Calculated properties

At the DFT (r2SCAN) level, an O atom (bonded to 2 In and 2 Ga; to 1 In and 2 Ga without the defect; 2.76 Å from the defect) at an O vacancy with one H 2.8 Å away (charge -1; as H on metal; the missing O was bonded to 3 In; the metals nearest to the vacant site are In at 1.6 Å, In at 1.8 Å, In at 2.3 Å, In at 3.2 Å and Ga at 3.6 Å) in non-crystalline In–Ga–Zn oxide with [In]:[Ga]:[Zn] = 3:1:1 (remark: such values missed their lab check; a learned potential made the glass; it may ionize in a larger cell; metals trap two of the electrons, and in HSE06 such forms are almost never as stable as charge +1) shows a ¹⁷O QCC (C_Q) of 2.86 MHz and an EFG asymmetry parameter η of 0.87.
At the LAK on r²SCAN geometries level, an O atom (bonded to 1 Ga and 2 Zn; to 1 Ga and 3 Zn without the defect; 2.85 Å from the defect) at interstitial H (charge -1; as H on metal; nearest metals Zn at 1.7 Å, Zn at 1.8 Å, Zn at 2.3 Å, Zn at 2.4 Å and Zn at 2.7 Å) in a-Ga-Zn-O (cation ratio Ga:Zn = 1:1) (remark: such values missed their lab check; a learned potential made the glass; usually not the lowest form at this charge; includes a lasting rearrangement of the glass) shows a ¹⁷O QCC (C_Q) of -3.43 MHz.
At the LAK on r²SCAN geometries level, an O atom (bonded to 1 In, 1 Ga and 2 Zn; 3.71 Å from the defect) at an O vacancy (charge 0; the missing O was bonded to 3 In and 1 Zn; nearest metals Zn at 1.7 Å, In at 2.0 Å, In at 2.2 Å, In at 2.8 Å and Zn at 3.0 Å) in non-crystalline In–Ga–Zn oxide with [In]:[Ga]:[Zn] = 5:1:3 (remark: such values missed their lab check; a learned potential made the glass; it may ionize in a larger cell) shows a ¹⁷O QCC (C_Q) of 2.15 MHz.
At the LAK on r²SCAN geometries level, an O atom (bonded to 1 In and 2 Ga; 2.62 Å from the defect) at an O vacancy with one H 2.9 Å away (charge -1; as H on metal; the missing O was bonded to 1 In, 1 Ga and 2 Zn; the metals nearest to the vacant site are Ga at 1.7 Å, In at 1.9 Å, Zn at 2.2 Å, Zn at 2.3 Å and In at 3.6 Å) in non-crystalline In–Ga–Zn oxide with [In]:[Ga]:[Zn] = 3:2:1 (remark: such values missed their lab check; a learned potential made the glass; it may ionize in a larger cell; metals trap two of the electrons, and in HSE06 such forms are almost never as stable as charge +1; the sign means little, as η is near 1) shows a ¹⁷O QCC (C_Q) of -4.16 MHz.
At the DFT (r2SCAN) level, an O atom (bonded to 2 In and 1 Ga; to 3 In and 1 Ga without the defect; 2.87 Å from the defect) at an O vacancy with one H 3.9 Å away (charge -1; as H on metal; the missing O was bonded to 2 In and 1 Ga; the metals nearest to the vacant site are In at 1.6 Å, In at 2.0 Å, In at 2.9 Å, In at 3.5 Å and Ga at 3.5 Å) in amorphous InGaZnO4 of low density (5.24 g/cm³) (remark: such values missed their lab check; a learned potential made the glass; metals trap two of the electrons, and in HSE06 such forms are almost never as stable as charge +1) shows a ¹⁷O QCC (C_Q) of 4.43 MHz and an EFG asymmetry parameter η of 0.30.
At the r²SCAN with semicore states level, an O atom (bonded to 4 Ga at 1.89 to 2.20 Å) in amorphous In-Ga-Zn oxide (In:Ga:Zn = 1:4:1) (defect-free, quenched sample 7) (remark: such values missed their lab check; a learned potential made the glass) shows a ¹⁷O QCC (C_Q) of -3.41 MHz.
According to LAK on r²SCAN geometries, an O atom (bonded to 2 Ga and 2 Zn; 2.51 Å from the defect) at interstitial H (charge +1; as a hydroxyl; nearest metals Ga at 2.3 Å, Ga at 2.4 Å, Ga at 2.6 Å, Zn at 2.6 Å and Ga at 3.1 Å) in a-Ga-Zn-O (cation ratio Ga:Zn = 5:1) (remark: such values missed their lab check; a learned potential made the glass) has a ¹⁷O QCC (C_Q) of -3.20 MHz.
According to HSE06 on r²SCAN geometries, an O atom (bonded to 1 Ga and 2 Zn; 3.47 Å from the defect) at interstitial H (charge -1; as a hydroxyl; nearest metals Zn at 2.4 Å, Ga at 2.4 Å, In at 2.7 Å, Zn at 2.8 Å and Zn at 2.8 Å) in amorphous In-Ga-Zn oxide (In:Ga:Zn = 1:3:2) (remark: such values missed their lab check; a learned potential made the glass; metals trap two of the electrons, and in HSE06 such forms are almost never as stable as charge +1) has a ¹⁷O QCC (C_Q) of -2.89 MHz.
According to r²SCAN with semicore states, an O atom (bonded to 4 In at 2.12 to 2.27 Å) in non-crystalline In–Ga–Zn oxide with [In]:[Ga]:[Zn] = 10:1:1 (non-defective cell, melt-quench realization 5) (remark: such values missed their lab check; a learned potential made the glass; the sign means little, as η is near 1) has a ¹⁷O QCC (C_Q) of 3.16 MHz.
According to LAK on r²SCAN geometries, an O atom (bonded to 3 In and 1 Zn; 4.00 Å from the defect) at an O vacancy (charge 0; the missing O was bonded to 1 In and 2 Ga; nearest metals In at 1.6 Å, Ga at 1.7 Å, Ga at 2.2 Å, Zn at 3.4 Å and Zn at 3.5 Å) in non-crystalline In–Ga–Zn oxide with [In]:[Ga]:[Zn] = 2:1:1 (remark: such values missed their lab check; a learned potential made the glass) has a ¹⁷O QCC (C_Q) of -2.52 MHz.
According to DFT (r2SCAN), an O atom (bonded to 2 In and 1 Ga; 3.21 Å from the defect) at interstitial H (charge -1; as a hydroxyl; nearest metals Ga at 2.7 Å, Ga at 2.7 Å, In at 2.8 Å, In at 2.8 Å and Ga at 3.2 Å) in a-In-Ga-O (cation ratio In:Ga = 3:1) (remark: such values missed their lab check; a learned potential made the glass; metals trap two of the electrons, and in HSE06 such forms are almost never as stable as charge +1; includes a lasting rearrangement of the glass) has a ¹⁷O QCC (C_Q) of 5.06 MHz and an EFG asymmetry parameter η of 0.33.
According to HSE06 on r²SCAN geometries, an O atom (bonded to 3 Zn; 3.21 Å from the defect) at an O vacancy (charge +2; the missing O was bonded to 4 Zn; nearest metals Zn at 2.4 Å, Zn at 2.8 Å, Zn at 3.0 Å, Zn at 3.1 Å and Ga at 3.6 Å) in non-crystalline In–Ga–Zn oxide with [In]:[Ga]:[Zn] = 1:3:6 (remark: such values missed their lab check; a learned potential made the glass; includes a lasting rearrangement of the glass) has a ¹⁷O QCC (C_Q) of 5.60 MHz.
At the LAK on r²SCAN geometries level, an O atom (bonded to 1 In, 1 Ga and 1 Zn at 1.84 to 2.14 Å) in amorphous In-Ga-Zn oxide (In:Ga:Zn = 2:1:2) (defect-free, quenched sample 7) (remark: such values missed their lab check; a learned potential made the glass) shows a ¹⁷O QCC (C_Q) of 3.95 MHz.
At the DFT (r2SCAN) level, an O atom (bonded to 2 In and 2 Ga; 2.90 Å from the defect) at an O vacancy holding one H (charge -1; as H on metal; the missing O was bonded to 1 In and 2 Ga; nearest metals Ga at 1.7 Å, Ga at 1.9 Å, In at 1.9 Å, In at 3.2 Å and In at 3.3 Å) in amorphous In-Ga oxide (In:Ga = 2:1) (remark: such values missed their lab check; a learned potential made the glass; it may ionize in a larger cell; metals trap two of the electrons, and in HSE06 such forms are almost never as stable as charge +1) shows a ¹⁷O QCC (C_Q) of -2.51 MHz and an EFG asymmetry parameter η of 0.67.
At the DFT (r2SCAN) level, an O atom (bonded to 4 Zn; 3.06 Å from the defect) at an O vacancy holding two H (charge +2; as one H on metal and a hydroxyl; the missing O was bonded to 4 Zn; nearest metals Zn at 1.9 Å, Zn at 1.9 Å, Zn at 2.3 Å, Zn at 2.9 Å and Zn at 3.1 Å) in a-Ga-Zn-O (cation ratio Ga:Zn = 1:5) (remark: such values missed their lab check; a learned potential made the glass) shows a ¹⁷O QCC (C_Q) of -2.62 MHz and an EFG asymmetry parameter η of 0.55.
According to DFT (r2SCAN), an O atom (bonded to 3 Ga; 3.40 Å from the defect) at interstitial H (charge +1; as a hydroxyl; nearest metals Ga at 2.4 Å, Ga at 2.7 Å, In at 2.8 Å, In at 2.8 Å and In at 2.8 Å) in a-In-Ga-O (cation ratio In:Ga = 1:1) (remark: such values missed their lab check; a learned potential made the glass) has a ¹⁷O QCC (C_Q) of 6.03 MHz and an EFG asymmetry parameter η of 0.15.
According to HSE06 on r²SCAN geometries, an O atom (bonded to 1 In and 3 Zn; 3.85 Å from the defect) at interstitial H (charge +1; as a hydroxyl; nearest metals Zn at 2.4 Å, In at 2.6 Å, Zn at 2.7 Å, In at 2.7 Å and In at 2.8 Å) in amorphous In-Zn oxide (In:Zn = 5:1) (remark: such values missed their lab check; a learned potential made the glass; the sign means little, as η is near 1) has a ¹⁷O QCC (C_Q) of -3.02 MHz.
At the r²SCAN with semicore states level, an O atom (bonded to 1 Ga and 2 Zn at 1.77 to 1.96 Å) in a-Ga-Zn-O (cation ratio Ga:Zn = 1:2) (non-defective cell, melt-quench realization 5) (remark: such values missed their lab check; a learned potential made the glass; the sign means little, as η is near 1) shows a ¹⁷O QCC (C_Q) of -4.90 MHz.
According to HSE06 on r²SCAN geometries, an O atom (bonded to 3 In and 1 Zn; 3.79 Å from the defect) at interstitial H (charge -1; as H on metal; nearest metals In at 1.8 Å, In at 1.9 Å, In at 3.0 Å, In at 3.4 Å and Zn at 3.7 Å) in a-In-Zn-O (cation ratio In:Zn = 2:1) (remark: such values missed their lab check; a learned potential made the glass; usually not the lowest form at this charge; includes a lasting rearrangement of the glass) has a ¹⁷O QCC (C_Q) of 2.19 MHz.
According to HSE06 on r²SCAN geometries, an O atom (bonded to 2 Ga and 1 Zn; 2.77 Å from the defect) at an O vacancy holding two H (charge 0; as two H on metals; the missing O was bonded to 1 In, 1 Ga and 1 Zn; nearest metals Zn at 1.8 Å, Ga at 2.1 Å, In at 2.6 Å, Ga at 3.1 Å and Ga at 3.2 Å) in non-crystalline In–Ga–Zn oxide with [In]:[Ga]:[Zn] = 1:2:1 (remark: such values missed their lab check; a learned potential made the glass) has a ¹⁷O QCC (C_Q) of 5.35 MHz.
According to DFT (r2SCAN), an O atom (bonded to 4 Zn; 3.76 Å from the defect) at an O vacancy holding one H (charge -1; as H on metal; the missing O was bonded to 1 In and 3 Zn; nearest metals In at 1.7 Å, Zn at 1.9 Å, Zn at 2.0 Å, Zn at 2.2 Å and Zn at 3.1 Å) in a-In-Zn-O (cation ratio In:Zn = 1:3) (remark: such values missed their lab check; a learned potential made the glass; it may ionize in a larger cell; metals trap two of the electrons, and in HSE06 such forms are almost never as stable as charge +1) has a ¹⁷O QCC (C_Q) of 3.81 MHz and an EFG asymmetry parameter η of 0.57.
According to HSE06 on r²SCAN geometries, an O atom (bonded to 1 In, 1 Ga and 1 Zn; to 2 In, 1 Ga and 1 Zn without the defect; 1.80 Å from the defect) at interstitial H (charge -1; as a hydroxyl; nearest metals Ga at 2.4 Å, In at 2.5 Å, Ga at 2.5 Å, Zn at 2.6 Å and Zn at 2.6 Å) in non-crystalline In–Ga–Zn oxide with [In]:[Ga]:[Zn] = 5:1:6 (remark: such values missed their lab check; a learned potential made the glass; it may ionize in a larger cell; metals trap two of the electrons, and in HSE06 such forms are almost never as stable as charge +1; includes a lasting rearrangement of the glass) has a ¹⁷O QCC (C_Q) of 3.53 MHz.
According to HSE06 on r²SCAN geometries, an O atom (bonded to 1 In and 3 Zn; 2.60 Å from the defect) at interstitial H (charge -1; as a hydroxyl; nearest metals Zn at 2.5 Å, Zn at 2.7 Å, In at 2.8 Å, Zn at 2.8 Å and In at 3.1 Å) in a-In-Zn-O (cation ratio In:Zn = 1:2) (remark: such values missed their lab check; a learned potential made the glass; it may ionize in a larger cell; metals trap two of the electrons, and in HSE06 such forms are almost never as stable as charge +1; includes a lasting rearrangement of the glass) has a ¹⁷O QCC (C_Q) of 4.49 MHz.
According to HSE06 on r²SCAN geometries, an O atom (bonded to 3 Ga; 3.69 Å from the defect) at an O vacancy (charge 0; the missing O was bonded to 1 In and 2 Ga; nearest metals Ga at 1.3 Å, Ga at 1.8 Å, In at 2.4 Å, Ga at 3.3 Å and Ga at 3.6 Å) in amorphous In-Ga oxide (In:Ga = 1:5) (remark: such values missed their lab check; a learned potential made the glass) has a ¹⁷O QCC (C_Q) of 5.44 MHz.